Computed values

## hexagonal La2O3 (P-3m1, trigonal), V_O–H_i center, charge -3, spin 1, on the O site with 4 La at a mean 2.39 Å, about C3v symmetry, nucleus: La with 1 H at 2.29 Å and 6 O at 2.39 to 3.01 Å, with the most spin, mean of 3 alike
DD-PBE0 on HSE06 geometries results
remark: hardly checked against measurements for such a metal; not fully relaxed; the orbital term is left out, and may be large; the isotropic part lacks core polarization
A_iso(¹³⁹La): 56.8 MHz
b(¹³⁹La) (A∥ = a_iso + 2b): -5.58 MHz